[HSE06 with spin–orbit coupling] BeGeSb2 (#122), hole transport: largest ratio of power factor to scattering time at 600 K with a thermopower of at least 100 μV/K in magnitude = 14 ×10¹⁰ W/(m K² s), largest ratio of power factor to scattering time at 900 K with a thermopower of at least 100 μV/K in magnitude = 32 ×10¹⁰ W/(m K² s)
[r2SCAN with spin–orbit coupling] stannite Ag2CdGeSe4 (I-42m), electrons (remark: The undoped crystal's own electrons and holes change the coefficient by 10 μV/K or more up to 10¹⁸ per cm³ at 600 K and up to 10¹⁹ at 900 K, and the second set's often at heavier doping and lower temperature too. Those values hang on the gap, and on giving electrons and holes the same relaxation time. r2SCAN usually makes a gap too narrow. HSE06 gives these bands a gap of 0.81 eV): largest ratio of power factor to scattering time at 900 K with a thermopower of at least 100 μV/K in magnitude = 5.2 ×10¹⁰ W/(m K² s)
[HSE06 with spin–orbit coupling] GaAl(BO3)2 (R-3), electrons: maximum power factor divided by relaxation time at room temperature = 7.4 ×10¹⁰ W/(m K² s), maximum power factor divided by relaxation time at 600 K = 18 ×10¹⁰ W/(m K² s), maximum power factor divided by relaxation time at 900 K = 29 ×10¹⁰ W/(m K² s)
[HSE06 with spin–orbit coupling] LaGaOSe2 (#29), hole transport: largest ratio of power factor to scattering time at room temperature with a thermopower of at least 100 μV/K in magnitude = 2.7 ×10¹⁰ W/(m K² s), largest ratio of power factor to scattering time at 600 K with a thermopower of at least 100 μV/K in magnitude = 9.6 ×10¹⁰ W/(m K² s)
[r2SCAN with spin–orbit coupling] monoclinic barium bismuth oxide (#12), free carriers (electrons) (remark: The undoped crystal's own electrons and holes change the coefficient by 10 μV/K or more up to 10¹⁸ per cm³ at 300 K, up to 10¹⁹ at 600 K and up to 10²⁰ at 900 K, and the second set's often at heavier doping and lower temperature too. Those values hang on the gap, and on giving electrons and holes the same relaxation time. r2SCAN usually makes a gap too narrow. HSE06 gives these bands a gap of 0.59 eV): largest ratio of power factor to scattering time at room temperature with a thermopower of at least 100 μV/K in magnitude = 4.6 ×10¹⁰ W/(m K² s), largest ratio of power factor to scattering time at 600 K with a thermopower of at least 100 μV/K in magnitude = 21 ×10¹⁰ W/(m K² s)
[r2SCAN with spin–orbit coupling] beta-stannous selenide, hole transport (remark: The undoped crystal's own electrons and holes change the coefficient by 10 μV/K or more up to 10¹⁸ per cm³ at 600 K and up to 10¹⁹ at 900 K, and the second set's often at heavier doping and lower temperature too. Those values hang on the gap, and on giving electrons and holes the same relaxation time. r2SCAN usually makes a gap too narrow. HSE06 gives these bands a gap of 0.45 eV): largest ratio of power factor to scattering time at room temperature with a thermopower of at least 100 μV/K in magnitude = 10 ×10¹⁰ W/(m K² s)
[HSE06 with spin–orbit coupling] tetragonal copper cadmium germanium selenide, free carriers (electrons): maximum power factor divided by relaxation time at room temperature = 1.7 ×10¹⁰ W/(m K² s), maximum power factor divided by relaxation time at 600 K = 6.9 ×10¹⁰ W/(m K² s), maximum power factor divided by relaxation time at 900 K = 15 ×10¹⁰ W/(m K² s)
[HSE06 with spin–orbit coupling] CdSnAsP (#24), free carriers (electrons): maximum power factor divided by relaxation time at room temperature = 0.91 ×10¹⁰ W/(m K² s), maximum power factor divided by relaxation time at 600 K = 2.5 ×10¹⁰ W/(m K² s), maximum power factor divided by relaxation time at 900 K = 4.9 ×10¹⁰ W/(m K² s)
[HSE06 with spin–orbit coupling] Li4Pt3Si (#155), hole transport: maximum power factor divided by relaxation time at room temperature = 0.17 ×10¹⁰ W/(m K² s), maximum power factor divided by relaxation time at 600 K = 0.64 ×10¹⁰ W/(m K² s), maximum power factor divided by relaxation time at 900 K = 0.64 ×10¹⁰ W/(m K² s)
[r2SCAN with spin–orbit coupling] barium aluminum oxide (#40), free carriers (electrons): maximum power factor divided by relaxation time at room temperature = 2.8 ×10¹⁰ W/(m K² s), maximum power factor divided by relaxation time at 600 K = 7.8 ×10¹⁰ W/(m K² s), maximum power factor divided by relaxation time at 900 K = 14 ×10¹⁰ W/(m K² s)
[r2SCAN with spin–orbit coupling] Ag2GeS3 (Cmc21), holes (remark: The undoped crystal's own electrons and holes change the coefficient by 10 μV/K or more up to 10¹⁸ per cm³ at 900 K, and the second set's often at heavier doping and lower temperature too. Those values hang on the gap, and on giving electrons and holes the same relaxation time. r2SCAN usually makes a gap too narrow. HSE06 gives these bands a gap of 1.62 eV): maximum power factor divided by relaxation time at room temperature = 7.0 ×10¹⁰ W/(m K² s), maximum power factor divided by relaxation time at 600 K = 18 ×10¹⁰ W/(m K² s), maximum power factor divided by relaxation time at 900 K = 30 ×10¹⁰ W/(m K² s)
[r2SCAN with spin–orbit coupling] C16H14K2N6O5 (#5), free carriers (electrons) (remark: The electrons are so heavy that they may hop rather than move in bands, which the calculation assumes): maximum power factor divided by relaxation time at room temperature = 2.8 ×10¹⁰ W/(m K² s), maximum power factor divided by relaxation time at 600 K = 3.6 ×10¹⁰ W/(m K² s), maximum power factor divided by relaxation time at 900 K = 3.4 ×10¹⁰ W/(m K² s)